First-principles data

r²SCAN predicts that ScHfC (space group Pnma) has a modulus of rigidity (G) of 74 GPa and a Young's modulus of 186 GPa.

r2SCAN+rVV10 gives Be<sub>2</sub>SiC<sub>2</sub> (space group P-4m2) a modulus of rigidity (G) of 232 GPa and a Young's modulus of 515 GPa.

r2SCAN+U+rVV10 predicts that Cu<sub>5</sub>O<sub>5</sub>N (space group P-1) has a modulus of rigidity (G) of 23 GPa and a Young's modulus of 60 GPa.

r2SCAN+rVV10 predicts that CsNiGe4As6Te18 (space group P-3m1) has a modulus of rigidity (G) of 6 GPa and a Young's modulus of 16 GPa.

r²SCAN gives Th<sub>2</sub>FeIr<sub>5</sub>B<sub>2</sub> (space group P4/mbm) a modulus of rigidity (G) of 67 GPa and a Young's modulus of 182 GPa.

PBEsol gives La2CoCu2 (space group Cmcm) a modulus of rigidity (G) of 17 GPa and a Young's modulus of 46 GPa.

r²SCAN predicts that BaZn(CN<sub>2</sub>)<sub>2</sub> (space group I-42d) has a modulus of rigidity (G) of 21 GPa and a Young's modulus of 57 GPa.

r²SCAN predicts that MoPt<sub>3</sub> (space group C2/m) has a modulus of rigidity (G) of 127 GPa and a Young's modulus of 332 GPa.

r2SCAN+rVV10 predicts that Ta8Nb8PbSe7 (space group P4mm) has a modulus of rigidity (G) of 54 GPa and a Young's modulus of 134 GPa.

r2SCAN+rVV10 gives CaBiO<sub>2</sub>Cl (space group P2<sub>1</sub>/m) a modulus of rigidity (G) of 19 GPa and a Young's modulus of 49 GPa.

r²SCAN gives Ba<sub>4</sub>Ag<sub>3</sub>Si<sub>20</sub> (space group P-43n) a modulus of rigidity (G) of 46 GPa and a Young's modulus of 114 GPa.

r²SCAN gives RbGdTiO4 (space group P-421m) a modulus of rigidity (G) of 42 GPa and a Young's modulus of 108 GPa.